DFT results

Within DFT-PBEsol, a Si-for-Ga substitution in rhombohedral LaAuGa<sub>2</sub> intermetallic [R-3m] (1 in 16) is found to have a D(E) averaged from about 0.4 eV below to about 0.4 eV above E<sub>F</sub> of 0.460 states/eV per atom. The (1 1 0) facet of tetragonal ScHfCu intermetallic [I4mm] (11.1 Å film) was studied in BLYP (remark: doubtful: it includes the strain energy of another functional's geometry), where its surface energy σ equals 1.22 J m-2. A La-for-Y substitution in monoclinic YCuSe<sub>2</sub> (yttrium copper selenide) [P2<sub>1</sub>/c] (1 in 8) was studied in r2SCAN+SOC (remark: doubtful: it includes the strain energy of another functional's geometry), where its substitution energy equals -0.39 eV. Within PBEsol+DMFT, a Li-for-Al substitution in L21 TaCo<sub>2</sub>Al (1 in 8) is found to have a highest long-lived on-site d-electron moment in the paramagnetic (PM) phase of 0.483 μ_B and a maximum equal-time d-shell moment of 1.454 μ_B. cubic NbMnFeAl intermetallic [F-43m] was studied in SevenNet-0 (machine-learned potential), where its G<sub>Hill</sub> equals 75.68 GPa, its E<sub>VRH</sub> equals 202.7 GPa, its c<sub>11</sub> equals 298.5 GPa, its c<sub>12</sub> equals 165.9 GPa, its c<sub>44</sub> equals 82.65 GPa and its Poisson's ratio (Hill) equals 0.339. Within HSE12, a sheet of SiP [R3m] (2 layers) is found to have a CBM depth below vacuum of 4.24 eV. Within MACE-MPA-0 (machine-learned potential), orthorhombic Mg<sub>2</sub>CoRhSi (magnesium cobalt rhodium silicide) [Pmc2<sub>1</sub>] is found to have a formation energy per atom of -0.43 eV/atom. Ni6SnTeSe [I4mm] was studied in DFT (LDA), where its D(E) averaged from about 0.2 eV below to about 0.2 eV above E<sub>F</sub> equals 0.684 states/eV per atom. An Au-for-Pt substitution in Cu3Au-type PtNi<sub>3</sub> (1 in 8) was studied in BEEF-vdW, where its D(E) averaged from about 0.4 eV below to about 0.4 eV above E<sub>F</sub> equals 1.460 states/eV per atom, its electron spin polarization in an energy window around E<sub>F</sub> equals -57.15 %, its total magnetization of the cell equals 18.16 μ_B and its largest on-site spin moment equals 0.675 μ_B. Within DFT-PBEsol, a Mg-for-Sc substitution in cubic Sc<sub>2</sub>RuNi intermetallic [Fm-3m] (1 in 16) is found to have a substitution energy of 1.02 eV. The (0001) facet of rhombohedral Pt<sub>6</sub>Ga<sub>8</sub>Ge (platinum gallium germanide) [R-3] (10.5 Å film) was studied in r2SCAN+SOC (remark: doubtful), where its D(E) averaged from about 0.2 eV below to about 0.2 eV above E<sub>F</sub> equals 0.282 states/eV per atom. The (1 1 0) facet of cubic MgRhCoSi (magnesium rhodium cobalt silicide) [F-43m] (6.2 Å film) was studied in DFT-PBEsol, where its D(E) averaged from about 0.2 eV below to about 0.2 eV above E<sub>F</sub> equals 0.702 states/eV per atom. Within DFT-r2SCAN, a Sb-for-Sn substitution in tetragonal copper zinc tin selenide [I-42m] (1 in 4) is found to have a substitution energy of 1.16 eV. Within DFT-r2SCAN, a Co-for-Ni substitution (next to 4 Ni and 8 Pt) in monoclinic NiPt intermetallic [C2/m] (1 in 16) is found to have a substitution energy of -0.10 eV. The (1 0 0) facet of tetragonal In<sub>4</sub>AlN<sub>5</sub> (indium aluminum nitride) [I-4m2] (5.1 Å film) was studied in DFT-PBEsol (remark: doubtful: the cells may differ in a second way, such as a distortion that only some of them made, so their differences needn't come from the stated change), where its CBM depth below vacuum equals 4.69 eV. Within HSE03, the (1 0 0) facet of tetragonal AgCd<sub>2</sub>AlS<sub>4</sub> (silver cadmium aluminum sulfide) [I-42m] (14.3 Å film) is found to have a valence band maximum below the vacuum level of 6.84 eV. Within SOGGA, a Mn-for-Fe substitution in rhombohedral Mg<sub>2</sub>FeTaO<sub>6</sub> (magnesium iron tantalum oxide) [R3] (1 in 4) (remark: not the ground state; doubtful: it includes the strain energy of another functional's geometry) is found to have a substitution energy of -0.87 eV. Within GAM, the (11-20) facet of hexagonal MgSc<sub>2</sub>N (magnesium scandium nitride) [P6<sub>3</sub>/mmc] (6.4 Å film) is found to have a theoretical energy gap of 0.00 eV. Within r2SCAN-L, neutral Pd on the Ru site in orthorhombic Nb<sub>2</sub>RuPd<sub>5</sub> intermetallic [Pbam] (32-atom cell) is found to have a D(E) averaged from about 0.4 eV below to about 0.4 eV above E<sub>F</sub> of 0.867 states/eV per atom. Within DFT-HSE06, a neutral Br vacancy (site 2 of 2) in K2SrSnBr6 [R3] (30-atom cell) is found to have an average outward relaxation of the first-neighbor shell around the defect of 0.014 angstrom and a largest atomic shift in the host crystal of 0.478 angstrom. A W-for-Ta substitution in tetragonal ScGe<sub>2</sub>TaO<sub>8</sub> [I-4] (1 in 4) was studied in DFT-r2SCAN, where its substitution energy equals 3.99 eV. A Sn-for-Sc substitution (site 3 of 3) in rhombohedral scandium sesquiselenide [R-3] (1 in 16) was studied in r2SCAN+D3(BJ)-ATM, where its total magnetization of the cell equals 0.995 μ_B and its largest on-site spin moment equals 0.184 μ_B. The (110) surface of Fe3PtNi2 [P4/mmm] (7.3 Å film) was studied in DFT (LDA), where its net magnetic moment μ equals 1.70 Bohr magnetons per atom. Within SG4, tetragonal YBiS (yttrium bismuth sulfide) [P4/nmm] is found to have an atomic volume of 24.6 Å³/atom. Within DFT-r2SCAN, the (11-20) facet of rhombohedral Li<sub>2</sub>TlAsI<sub>6</sub> [R-3] (10.8 Å film) is found to have a surface energy σ of 0.13 J m-2. Within DFT-r2SCAN, Hf substituting for Ti in ZrTi2H4 [Fd-3m] (1 in 16) is found to have a substitution energy of 0.38 eV. Within DFT-PBEsol, Ga substituting for In in Mn3Pd4In [I4/mmm] (1 in 4) is found to have a unit-cell parameter a of 3.996 angstrom, a c-axis lattice parameter of 14.60 angstrom, a doped-site bond distance d<sub>avg</sub>, averaged over the 12 nearest neighbours of 2.734 angstrom and a relative variation of the volume per atom of -1.209 %. Within HISS, a Cl-for-F substitution (site 1 of 6) in triclinic PdAgF<sub>6</sub> (palladium silver fluoride) [P-1] (1 in 36) (remark: doubtful: the average over energy may be far from the value at the Fermi level itself, and can even change the other way) is found to have a D(E) averaged from about 0.4 eV below to about 0.4 eV above E<sub>F</sub> of 0.333 states/eV per atom. Within PBEsol+DMFT, the (0 0 1) facet of orthorhombic RhNi<sub>3</sub> intermetallic [Pmmn] (8.8 Å film) is found to have a highest long-lived on-site d-electron moment in the paramagnetic (PM) phase of 0.553 μ_B, a maximum equal-time d-shell moment of 1.245 μ_B and a m*/m<sub>band</sub> of 2.076. Within B3LYP, K2ThF6 [P-62m] is found to have a theoretical max. energy gap near E<sub>F</sub> of 9.114 eV and a theoretical E<sub>LUMO</sub> − E<sub>HOMO</sub> of 9.114 eV. A neutral vacant Cu site in tetragonal Y<sub>5</sub>AgCu<sub>2</sub> intermetallic [I4/mcm] (32-atom cell) was studied in DFT-r2SCAN, where its D(E) averaged from about 0.4 eV below to about 0.4 eV above E<sub>F</sub> equals 1.133 states/eV per atom. A Mg-for-In substitution in monoclinic InGaSe<sub>3</sub> (indium gallium selenide) [P2<sub>1</sub>/m] (1 in 8) was studied in DFT (LDA) (remark: doubtful: it includes the strain energy of another functional's geometry), where its substitution energy equals -0.78 eV.